{"compound": "triclinic Lu₂TaNbO₈", "space_group": "P1̄", "system": "(2,2) superlattice", "method": "TPSS", "remark": "doubtful: it includes the strain energy of another functional's geometry", "ΔHf [eV atom⁻¹]": -3.2}